Computed values

compound, method, remark, thermochemical threshold Eth(0 K) [eV]
O⁻ + LuCl⁺ ion-pair channel of gas-phase LuOCl under electron impact, r2SCAN-D4//ωB97X-D3(BJ), not checked against measurements, 11.45
gas-phase dissociative ionization e⁻ + Ru(MeCp)(NH2) → Ru(MeCp)⁺ + NH2 + 2 e⁻, r2SCAN-D4//ωB97X-D3(BJ), not checked against measurements, 9.55
dissociative ionization of gaseous AsFBr2 into AsBr2 + F⁺ + 2 e⁻ by electron impact, B2GP-PLYP-D3(BJ)//ωB97X-D3(BJ), not checked against measurements, 21.74
gas-phase ion-pair formation e⁻ + ZnMeBr → ZnMe⁺ + Br⁻ + e⁻, CCSD(T)//ωB97X-D3(BJ), not checked against measurements, 8.16
gas-phase dissociative ionization e⁻ + TiMeF → TiF + CH3⁺ + 2 e⁻, B2GP-PLYP-D3(BJ)//ωB97X-D3(BJ), not checked against measurements, 12.49
gas-phase dissociative electron attachment e⁻ + AlCpMe2 → AlMe2 + Cp⁻, ωB97M-V//ωB97X-D3(BJ), not checked against measurements, 1.73
gas-phase dissociative electron attachment e⁻ + SbEt3 → SbEt2 + C2H5⁻, ωB97M-V//ωB97X-D3(BJ), not checked against measurements, 2.61
dissociative electron attachment to gas-phase WF4(NH2) yielding F⁻ and WF3(NH2), PBE0-D3(BJ)//ωB97X-D3(BJ), not checked against measurements, 2.14
dissociative ionization of gaseous VCl3I into VCl3 + I⁺ + 2 e⁻ by electron impact, PBE0-D3(BJ)//ωB97X-D3(BJ), "not checked against measurements; includes a large, rough spin-orbit shift", 12.08
gas-phase dissociative ionization e⁻ + HfCpMe3 → HfMe3 + Cp⁺ + 2 e⁻, r2SCAN-D4//ωB97X-D3(BJ), not checked against measurements, 12.67
dissociative ionization of gaseous GeF2Br into GeFBr + F⁺ + 2 e⁻ by electron impact, B2GP-PLYP-D3(BJ)//ωB97X-D3(BJ), not checked against measurements, 20.48
gas-phase dissociative electron attachment e⁻ + SiMe → Si⁻ + CH3, PBE0-D3(BJ)//ωB97X-D3(BJ), not checked against measurements, 1.52